DFT results

Crystal; Method; Remark; Result
melt-quenched amorphous Si-B-O (cation ratio Si:B = 55:45); r2SCAN with HSE06's shift; a learned potential made the glass; "computed Tauc gap 8.089 eV; optical constant n at 633 nm 1.476"
melt-quenched amorphous germanium-silicon-antimony-selenium (13 at.% Ge, 20 at.% Si, 25 at.% Sb and 42 at.% Se); r2SCAN with HSE06's shift; "a learned potential made the glass; this method failed a lab check: Tauc gap, between like materials"; computed Tauc gap 0.944 eV
melt-quenched amorphous germanium-tellurium-selenium-sulfur (43 at.% Ge, 20 at.% Te, 20 at.% Se and 17 at.% S); r2SCAN with HSE06's shift; "a learned potential made the glass; this method failed a lab check: Tauc gap, between like materials"; computed Tauc gap 0.783 eV
amorphous Ge13Sb5Se82; r2SCAN with HSE06's shift; "a learned potential made the glass; this method failed a lab check: Tauc gap, between like materials"; computed Tauc gap 1.464 eV
melt-quenched amorphous Hf-Ta-Te-O (cation ratio Hf:Ta:Te = 37:27:36); r2SCAN with HSE06's shift; a learned potential made the glass; "computed Tauc gap 4.053 eV; optical constant n at 633 nm 2.096"
melt-quenched amorphous Si₂₅.₆B₁₅.₇O₂₇N₃₁.₇; r2SCAN with HSE06's shift; a learned potential made the glass; "computed Tauc gap 5.046 eV; optical constant n at 633 nm 1.744"
amorphous Ge50Zn40Al10 oxide; r2SCAN with HSE06's shift; a learned potential made the glass; "computed Tauc gap 3.488 eV; optical constant n at 633 nm 1.834"
amorphous Zr83Ba17 oxide; r2SCAN with HSE06's shift; a learned potential made the glass; "computed Tauc gap 5.172 eV; optical constant n at 633 nm 2.083"